Crystal	Symmetry	System	Method	Remark	Substitution energy [eV]
Ti4GaSiC2	P-6m2, no. 187	cadmium-for-gallium substitution (Cd_Ga), 1 out of 4	WC	doubtful: it includes the strain energy of another functional's geometry	1.09
MgRh2	Fd-3m, no. 227	platinum-for-rhodium substitution (Pt_Rh), 1 out of 16	PET-MAD-S 1.6 (machine-learned potential)	-	-0.72
Pd2AgTe4	Fd-3m, no. 227	sodium-for-silver substitution (Na_Ag), 1 out of 8	r2SCAN+SOC	doubtful: it includes the strain energy of another functional's geometry	-0.83
Ba2Ca2PBiO	I4mm, no. 107	rubidium-for-barium substitution (Rb_Ba) (6-fold site), 1 out of 10	MS-B86bl	doubtful: it includes the strain energy of another functional's geometry	1.85
NiAs-type AlAs	P63/mmc	Si substituting for Al, 1 in 18	HSE	-	1.15
NbRh	Pmma	In substituting for Rh (site 1 of 2), 1 in 12	r²SCAN	-	1.16
FeCo5Ga6	C2/m, no. 12	cadmium-for-gallium substitution (Cd_Ga) (next to 6 Co and 2 Fe), 1 out of 12	WC	doubtful: it includes the strain energy of another functional's geometry	1.50
MoReS3Se	Pmm2, no. 25	bismuth-for-rhenium substitution (Bi_Re) (next to 4 S and 2 Se), 1 out of 4	r2SCAN+D3(BJ)	-	2.96
D022 NbAl3	I4/mmm	Pd substituting for Nb, 1 in 9	PET-OMAD-S (machine-learned potential)	-	0.49
Hf3ZrTiSe10	-	antimony-for-selenium substitution (Sb_Se) (site 2 of 10) in a sheet, 1 out of 20	PET-OMAD-S (machine-learned potential)	-	2.24
AgAlSiSe4	I-4, no. 82	manganese-for-silver substitution (Mn_Ag), 1 out of 5	PET-OMat-S (machine-learned potential)	-	0.17
CdZn6S7	R3m	Hg substituting for Zn (site 2 of 6), 1 in 18	SG4	-	1.31
In2GaBSb4	Pmm2, no. 25	lead-for-indium substitution (Pb_In), 1 out of 8	r²SCAN	-	1.11
TaW3S5Se3	P3m1, no. 156	molybdenum-for-tungsten substitution (Mo_W) (site 1 of 3), 1 out of 9	HSE06+D3(BJ)	-	-0.20
ScMo3Fe8	P3m1, no. 156	vanadium-for-molybdenum substitution (next to 12 Fe and 4 Mo), 1 out of 9	GGA-PBEsol	doubtful	-0.17
CuBiHfS4	Imma, no. 74	titanium-for-hafnium substitution (Ti_Hf), 1 out of 4	GAM	-	0.98
RhCuAl2	Fm-3m, no. 225	lead-for-aluminum substitution (Pb_Al), 1 out of 16	DFT-LDA	-	2.82
AlB4N3P2	Imm2, no. 44	germanium-for-phosphorus substitution (Ge_P), 1 out of 10	PET-MAD-S 1.6 (machine-learned potential)	-	3.49
Ra2YOsO6	Fm-3m, no. 225	potassium-for-radium substitution (K_Ra), 1 out of 8	GGA-PBEsol	not the ground state	2.26
SiGe	Cmc2_1, no. 36	arsenic-for-germanium substitution (As_Ge) (next to 3 Ge and 1 Si), 1 out of 18	HSE	doubtful: it includes the strain energy of another functional's geometry	0.48
Rh3Te8	R-3, no. 148	phosphorus-for-tellurium substitution (P_Te) (4-fold site), 1 out of 24	PET-OMat-S (machine-learned potential)	-	0.23
Hg3Zn5S6Se2	P3m1, no. 156	aluminum-for-mercury substitution (Al_Hg) (site 3 of 3), 1 out of 9	r²SCAN	-	-1.20
Pd3Al	P4/mbm, no. 127	gold-for-palladium substitution (Au_Pd) (site 1 of 3), 1 out of 24	HSE	doubtful: it includes the strain energy of another functional's geometry	0.23
BaGa3Al4	P4/mmm	La substituting for Ba, 1 in 4	optB88-vdW	doubtful: it includes the strain energy of another functional's geometry	0.31